Compound, Space group, System, expt., Theory, Remark, Result
wurtzite InP, -, "(101̄0) face, film thickness 7.3 Å", InP (F-43m): electron affinity 4.4 eV (approximate value), revPBE+D3(BJ), -, electron affinity 3.77 eV
Hf6ZrTiO16, Amm2, -, -, GGA-PBE, doubtful, hole mass (harmonic mean over directions) 1.650 m_e
rock-salt BaSe, Fm3̄m, "(0 0 1) face, film thickness 6.6 Å", -, WC, doubtful: it includes the strain energy of another functional's geometry, surface energy 0.31 J/m2
InVSe₄, P2/m, -, -, GGA-PBE, -, density of states within about 0.2 eV of the Fermi level 0.560 states/eV per atom; spin polarisation near the Fermi level 35.83 %; largest spin moment on one atom 0.829 μB
W3MoSe4Te4, P3m1, "neutral W vacancy (next to 6 Se), 36-atom cell, from the pure elements", -, rev-vdW-DF2, -, formation energy 4.39 eV
ordered In₀.₅Ga₀.₅As, P3m1, "neutral arsenic interstitial (Asᵢ), supercell of 36 atoms", -, GGA-PBEsol, doubtful, net spin moment of the cell 0.250 μB; largest spin moment on one atom 0.033 μB
Al₂GeSiO₇, Cm, "(0 1 0) face, film thickness 7.9 Å", -, HSE06@PBE, -, calculated band gap 4.73 eV
w-BN, -, "(112̄0) face, film thickness 5.1 Å", -, GGA-PBE, -, ionization energy 6.56 eV
NbWAl6, Cmmm, "Sn substituting for Al (site 1 of 3), 1 in 24", -, rev-vdW-DF2, doubtful, density of states within about 0.4 eV of the Fermi level 0.382 states/eV per atom
Bi4Se3Te3, P2/m, "sheet, 1 layer", -, DFT-LDA, -, formation energy -0.25 eV/atom
Ba₂ZrTiO₆, Fm3̄m, -, -, DFT-LDA, -, static dielectric constant 76.5
ordered GaSe₀.₆₂₅S₀.₃₇₅, P3m1, "zinc-on-gallium substitution (ZnGa) (site 7 of 8), substitution level 1/24", -, PET-OMat-S+D3(BJ) (machine-learned potential), -, substitution energy 0.73 eV
Ru₂Co₃Si₅, P4/mmm, -, -, SevenNet-0 (machine-learned potential), -, formation energy -0.49 eV/atom
TiCuAl₂, Pmn2₁, "(1 0 0) face, film thickness 6.2 Å", -, DFT-LDA, -, surface energy 1.85 J/m2
TiNi2AuZn2, P4mm, -, -, revPBE, -, volume 14.1 Å³/atom
diamond-cubic Ge, Fd-3m, "Sb substituting for Ge, 1 in 32", -, SevenNet-l3i5 (machine-learned potential), -, substitution energy 0.30 eV
TiTaGe₂Si₂, F222, -, -, PET-OMat-S (machine-learned potential), -, shear modulus (Hill average) 100.9 GPa; Young's modulus (Hill average) 246.3 GPa; Poisson's ratio (Hill average) 0.221; longitudinal speed of sound in a polycrystal 6.023 km/s; transverse speed of sound in a polycrystal 3.606 km/s; elastic Debye temperature 478.0 K
ordered NiGe₀.₂₅Si₀.₇₅, Pm, -, -, revTPSS, -, density of states within about 0.4 eV of the Fermi level 0.301 states/eV per atom
NbWS₂Se₂, P6̄m2, "antimony-on-sulfur substitution (SbS), with 25% antimony", -, r²SCAN+D3(BJ), -, density of states within about 0.4 eV of the Fermi level 0.361 states/eV per atom
GdGaO3, R3c, -, -, MACE-MPA-0+D3(BJ) (machine-learned potential), -, volume 11.3 Å³/atom
InGaAlN₃, Cm, -, -, PBE+D3(BJ), -, mean electron effective mass 0.16 m_e
Co₂CSe, Pmn2₁, "(1 0 0) face, film thickness 8.3 Å", -, PW91, -, density of states within about 0.2 eV of the Fermi level 0.531 states/eV per atom
Ni₃Cu₃Sb₂, P4̄m2, -, -, GGA-PBEsol, -, lattice constant a 3.737 Å; lattice constant c 7.547 Å
tetragonal Mn2As, P4/nmm, -, "ordered moment 3.7 μB (Cu2Sb (C38) type, for Mn, 298 K, A site, neutron diffraction)", GGA-PBE, -, density of states within about 0.4 eV of the Fermi level 0.674 states/eV per atom; spin polarisation near the Fermi level -27.79 %; largest spin moment on one atom 3.048 μB